DFT results

the reactant complex of the gas-phase oxidative addition Ir(acac)(cod) + N2H4 → Ir(acac)(NH2)2(cod) (singlet; acac: acetylacetonate, cod: 1,5-cyclooctadiene) was studied in ωB97X-D3(BJ), where its ΔS(298 K, 1 bar) relative to separated reactants equals -163.1 J/(mol K) and its total Hirshfeld charge of the reactant 1 fragment equals -0.18 e.
Within ωB97X-D3(BJ), the product complex of the gas-phase abstraction VOCl3 + CH3 → VOCl2 + CH3Cl (doublet) is found to have a ΔS(298 K, 1 bar) relative to separated reactants of -116.8 J/(mol K), a total Hirshfeld charge of the reactant 1 fragment of -0.20 e and a spin density summed over the first reactant's atoms of 0.99.
Within ωB97X-D3(BJ), the reactant complex (RC) for the insertion reaction IrCl3 + SiCl2 → Ir(SiCl3)Cl2 in the gas phase (triplet) is found to have a ΔS(298 K, 1 bar) relative to separated reactants of -168.8 J/(mol K), a total Hirshfeld charge of the reactant 1 fragment of -0.32 e and a spin density summed over the first reactant's atoms of 1.89.
the reactant complex of the gas-phase abstraction Rh(EtCp)(cod) + H → Rh(cyclo[CH2CH2CHCHCH2CHCHCH])(EtCp) + H2 (doublet; cod: 1,5-cyclooctadiene) was studied in ωB97X-D3(BJ), where its ΔS(298 K, 1 bar) relative to separated reactants equals -64.0 J/(mol K), its total Hirshfeld charge of the reactant 1 fragment equals -0.02 e and its spin density summed over the first reactant's atoms equals 0.03.
Within ωB97X-D3(BJ), the reactant complex of the gas-phase ligand exchange ScBr3 + SiH2I2 → ScBr2I + SiH2BrI (singlet) is found to have a ΔS(298 K, 1 bar) relative to separated reactants of -161.6 J/(mol K) and a total Hirshfeld charge of the reactant 1 fragment of -0.31 e.
the reactant complex of the gas-phase abstraction Nb((CH3)3CN)(N(CH3)2)3 + CH3 → Nb((CH3)3CN)(CH3NCH2)(N(CH3)2)2 + CH4 (doublet) was studied in ωB97X-D3(BJ), where its ΔS(298 K, 1 bar) relative to separated reactants equals -100.1 J/(mol K), its total Hirshfeld charge of the reactant 1 fragment equals -0.01 e and its spin density summed over the first reactant's atoms equals 0.04.
the product complex of the gas-phase protolysis Rh(hfac)(CO)2 + CH3CH(CH3)OH → Rh(CH3CH(CH3)O)(CO)2 + Hhfac (singlet; Hhfac: hexafluoroacetylacetone (enol), hfac: hexafluoroacetylacetonate) was studied in ωB97X-D3(BJ), where its ΔS(298 K, 1 bar) relative to separated reactants equals -169.1 J/(mol K), its Rh–C bond length (additional bond between the reactants) equals 2.31 angstrom, its Rh-C Mayer bond order (extra bond between the reactants) equals 0.20, its Rh–H bond length (additional bond between the reactants) equals 1.80 angstrom, its Rh-H Mayer bond order (extra bond between the reactants) equals 0.28 and its O–H bond length (additional bond between the reactants) equals 1.69 angstrom.
an intermediate of the gas-phase ligand exchange Co(acac)2 + SiCl4 → Co(acac)Cl + SiCl3OC(CH3)(CHC(CH3)(O)) (quartet, with both the old and the new bonds; acac: acetylacetonate) was studied in ωB97X-D3(BJ), where its ΔS(298 K, 1 bar) relative to separated reactants equals -167.2 J/(mol K), its total Hirshfeld charge of the reactant 1 fragment equals 0.25 e and its spin density summed over the first reactant's atoms equals 2.93.
the exit-channel complex of the gas-phase SiCl2(CH3)2 + Al(CH3)3 → SiCl(CH3)3 + Al(CH3)2Cl ligand exchange (singlet) was studied in ωB97X-D3(BJ), where its ΔS(298 K, 1 bar) relative to separated reactants equals -163.4 J/(mol K), its Cl–Al bond length (additional bond between the reactants) equals 2.50 angstrom, its Cl-Al Mayer bond order (extra bond between the reactants) equals 0.38 and its total Hirshfeld charge of the reactant 1 fragment equals 0.03 e.
the initial complex formed between Mo(NH2)Cl3 and NH3 in the gas phase before protolytic cleavage to Mo(NH2)2Cl2 and HCl (triplet) was studied in ωB97X-D3(BJ), where its ΔS(298 K, 1 bar) relative to separated reactants equals -153.7 J/(mol K), its total Hirshfeld charge of the reactant 1 fragment equals -0.25 e and its spin density summed over the first reactant's atoms equals 1.96.
Within ωB97X-D3(BJ), the precursor complex in the gas-phase ligand metathesis of MoHCl3 with SiH4 giving MoH2Cl2 and SiH3Cl (triplet) is found to have a ΔS(298 K, 1 bar) relative to separated reactants of -114.9 J/(mol K), a total Hirshfeld charge of the reactant 1 fragment of -0.04 e and a spin density summed over the first reactant's atoms of 1.98.
Within ωB97X-D3(BJ) (ωB97X-V for some structures), the reactant complex of the gas-phase ligand exchange Mo(N(CH3)2)4 + SiH2I2 → Mo(N(CH3)2)3I + SiH2IN(CH3)2 (singlet) is found to have a ΔS(298 K, 1 bar) relative to separated reactants of -201.8 J/(mol K).
the reactant complex of the gas-phase ligand exchange Sc(Me-amd)Cp2 + AlH3 → ScHCp2 + AlH2(Me-amd) (singlet; Me-amd: N,N'-dimethylacetamidinate) was studied in ωB97X-D3(BJ), where its ΔS(298 K, 1 bar) relative to separated reactants equals -191.9 J/(mol K) and its total Hirshfeld charge of the reactant 1 fragment equals 0.33 e.
the exit-channel complex of the gas-phase ReCl5 + SiH(CH3)3 → ReHCl4 + SiCl(CH3)3 ligand exchange (triplet) was studied in ωB97X-D3(BJ) (ωB97X-V for some structures), where its ΔS(298 K, 1 bar) relative to separated reactants equals -144.6 J/(mol K).
the reactant complex of the gas-phase abstraction W((CH3)3CN)2(N(CH3)2)2 + H → W(CH3C(CH2)(CH3)N)((CH3)3CN)(N(CH3)2)2 + H2 (doublet) was studied in ωB97X-D3(BJ), where its ΔS(298 K, 1 bar) relative to separated reactants equals -98.2 J/(mol K), its W–H bond length (additional bond between the reactants) equals 1.77 angstrom, its W-H Mayer bond order (extra bond between the reactants) equals 0.90, its total Hirshfeld charge of the reactant 1 fragment equals 0.11 e and its spin density summed over the first reactant's atoms equals 0.94.
the reactant complex of the gas-phase abstraction Ru(acac)3 + OH → Ru(CH3C(O)CHC(CH2)O)(acac)2 + H2O (triplet; acac: acetylacetonate) was studied in ωB97X-D3(BJ), where its ΔS(298 K, 1 bar) relative to separated reactants equals -131.5 J/(mol K), its C–O bond length (additional bond between the reactants) equals 2.34 angstrom, its C-O Mayer bond order (extra bond between the reactants) equals 0.21, its total Hirshfeld charge of the reactant 1 fragment equals 0.17 e and its spin density summed over the first reactant's atoms equals 1.21.
Within ωB97X-D3(BJ), the product complex of the gas-phase protolysis Ru(Me-amd)2(CO)2 + HCl → Ru(Me-amd)Cl(CO)2 + HMe-amd (singlet; HMe-amd: N,N'-dimethylacetamidine, Me-amd: N,N'-dimethylacetamidinate) is found to have a ΔS(298 K, 1 bar) relative to separated reactants of -158.7 J/(mol K) and a total Hirshfeld charge of the reactant 1 fragment of 0.26 e.
the product-complex minimum on the gas-phase potential energy surface for the protolysis GaHF2 + H2 → GaH2F + HF (singlet) was studied in ωB97X-D3(BJ), where its ΔS(298 K, 1 bar) relative to separated reactants equals -106.7 J/(mol K), its F–H bond length (additional bond between the reactants) equals 1.57 angstrom, its F-H Mayer bond order (extra bond between the reactants) equals 0.14 and its total Hirshfeld charge of the reactant 1 fragment equals -0.08 e.
the initial complex formed between Ti(CH3O)3Cl and CH3OH in the gas phase before protolytic cleavage to Ti(CH3O)4 and HCl (singlet) was studied in ωB97X-D3(BJ), where its ΔS(298 K, 1 bar) relative to separated reactants equals -163.4 J/(mol K) and its total Hirshfeld charge of the reactant 1 fragment equals -0.21 e.
Within ωB97X-D3(BJ), the reactant complex of the gas-phase protolysis MoCp2Cl2 + CH3OH → Mo(CH3O)CpCl2 + CpH (singlet) is found to have a ΔS(298 K, 1 bar) relative to separated reactants of -154.4 J/(mol K), a Cl–H bond length (additional bond between the reactants) of 2.21 angstrom, a Cl-H Mayer bond order (extra bond between the reactants) of 0.13 and a total Hirshfeld charge of the reactant 1 fragment of 0.06 e.
the precursor complex in the gas-phase ligand metathesis of GaH2F with AlH3 giving GaH3 and AlH2F (singlet) was studied in ωB97X-D3(BJ), where its ΔS(298 K, 1 bar) relative to separated reactants equals -139.9 J/(mol K), its Ga–Al bond length (additional bond between the reactants) equals 2.56 angstrom, its Ga-Al Mayer bond order (extra bond between the reactants) equals 0.37, its H–Al bond length (additional bond between the reactants) equals 1.75 angstrom, its H-Al Mayer bond order (extra bond between the reactants) equals 0.47 and its total Hirshfeld charge of the reactant 1 fragment equals -0.03 e.
Within ωB97X-D3(BJ), the product complex of the gas-phase abstraction Si(CH3)3(N(CH3)2) + F → Si(CH3)3(N(CH2)(CH3)) + HF (doublet) is found to have a ΔS(298 K, 1 bar) relative to separated reactants of -111.2 J/(mol K), a total Hirshfeld charge of the reactant 1 fragment of 0.27 e and a spin density summed over the first reactant's atoms of 0.95.